With r²SCAN, we obtain for Al2GaP3 (R3) a density of 2.928 g/cm³, a mean distance to the nearest neighbour of 2.366 Å, a lattice constant a of 6.684 Å, a lattice constant c of 19.05 Å and a mean distance from the Al site to its 4 nearest neighbours of 2.369 Å.